r2SCAN ΔSCF gives a B-on-N antisite next to a B-on-N antisite (BN–BN) in h-BN (at the measured lattice, charge -2, atom: N with 3 B at 1.38 to 1.44 Å, 2.5 Å from the defect) (remark: such values missed their lab check) a core-level N 1s binding-energy shift (relative to the perfect crystal) of -2.86 eV, an initial-state part of the N 1s shift (relative to the perfect crystal) of -2.73 eV and a final-state (screening) part of the N 1s shift (relative to the perfect crystal) of -0.13 eV.
HSE06 ΔSCF on r2SCAN geometries gives a substitutional Be impurity at the Ga site next to a substitutional F impurity at the N site (BeGa–FN) in wurtzite GaN (charge +1, atom: N with 1 Be at 1.70 Å and 3 Ga at 1.95 to 1.97 Å, 1.7 Å from the defect) (remark: such values missed their lab check) a core-level N 1s binding-energy shift (relative to the perfect crystal) of 0.11 eV.
HSE06 ΔSCF on r2SCAN+rVV10 geometries predicts that an N atom (in C6H17HfN3; bonded to 2 C and Hf; one of 2 alike) of reacted Hf(NMe2)4 (split into C6H17HfN3 (on N and Si), H (on N) and C2H6N (on Si)) on bare (10-10) face of beta-Si3N4 (coverage = 0.76/nm2) (remark: not checked against measurements; other products may be lower) has a core-level N 1s binding-energy shift (relative to N bonded to 2 C and Hf in gaseous Hf(NMe2)4) of 1.01 eV.
PBEsol ΔSCF on HSE06 geometries predicts that an N atom (bonded to 3 Si at 1.70 to 1.85 Å; 1.9 Å from the defect's centre; 3.6 Å into the amorphous Si3N4 from the interface at the N face (000-1) of GaN) at a Si dangling bond (backed by three N) (charge -1; 5.2 Å into the amorphous Si3N4 from the interface at the N face (000-1) of GaN) in a stack of Si3N4 on polar GaN surfaces (remark: atoms' shifts narrowly missed their lab check; one small model of the interface) has a core-level N 1s binding-energy shift (relative to the same atom without the defect) of -1.25 eV, an initial-state part of the N 1s shift (relative to the same atom without the defect) of -1.04 eV and a final-state (screening) part of the N 1s shift (relative to the same atom without the defect) of -0.21 eV.
HSE06 ΔSCF on r2SCAN+rVV10 geometries predicts that an N atom (in C9H17HfN2O3; bonded to 2 C and Hf, and to Hf of the surface; one of 2 alike) of the adsorbed product of the step O-Hf(C5H5)(NMe2)2* + O3 → O-Hf(NMe2)2(C5H5O3)* (earlier: HfCp(NMe2)3 binds at O-H and loses NMe2 as HNMe2) on hydroxyl-covered monoclinic HfO2(-111) with OH densities of 2.3 nm⁻² (terminal) and 2.3 nm⁻² (bridging) (coverage = 0.76/nm2) (remark: not checked against measurements; the product may have lower forms) has a core-level N 1s binding-energy shift (relative to N bonded to 2 C and Hf in gaseous HfCp(NMe2)3, a mean over 3 such atoms) of 0.29 eV.
r2SCAN ΔSCF on r2SCAN+rVV10 geometries gives an N atom (in C4H13N2Si; bonded to 2 C and Si; accepting an H bond from O) of the adsorbed product of the step O-H* + SiH(NMe2)3 → O-SiH(NMe2)2* + HNMe2 on hydroxyl-covered anatase TiO2(001) with a terminal OH density of 4.7 × 10¹⁴ cm⁻² (coverage = 0.78/nm2) (remark: not checked against measurements; the real surface's full reconstruction is left out; the product may have lower forms) a core-level N 1s binding-energy shift (relative to N bonded to 2 C and Si in gaseous SiH(NMe2)3) of 0.61 eV, an initial-state part of the N 1s shift (relative to N bonded to 2 C and Si in gaseous SiH(NMe2)3) of 1.77 eV and a final-state (screening) part of the N 1s shift (relative to N bonded to 2 C and Si in gaseous SiH(NMe2)3) of -1.16 eV.
HSE06 ΔSCF on r2SCAN+rVV10 geometries predicts that an N atom (in C9H24HfN3; bonded to 2 C and Hf; accepting an H bond from O; one of 3 alike) of the adsorbed product of the step O-H* + Hf(NEtMe)4 → O-Hf(NEtMe)3* + HNEtMe on hydroxylated (0001) slab of hexagonal La2O3 (OH coverage: 10.0 nm⁻²) (coverage = 0.83/nm2) (remark: not checked against measurements; one of several forms of this termination; the surface is metastable, as it has a lower form; the product may have lower forms; a little less sure, as it converged slowly) has a core-level N 1s binding-energy shift (relative to N bonded to 2 C and Hf in gaseous Hf(NEtMe)4) of -1.52 eV.
PBEsol ΔSCF on r2SCAN+rVV10 geometries predicts that an N atom (in H5N2Si; bonded to H, N and Si) of the adsorbed product of the step O-SiH3* + N2H4 → O-SiH2(NHNH2)* + H2 (earlier: SiH3(NiPr2) binds at O-H and loses NiPr2 as HNiPr2) on α-cristobalite SiO2(101) surface with 4.9 single silanol groups per nm² (coverage = 0.61/nm2) (remark: not checked against measurements; the product may have lower forms) has a core-level N 1s binding-energy shift (relative to N bonded to 2 H and N in gaseous N2H4) of -0.61 eV.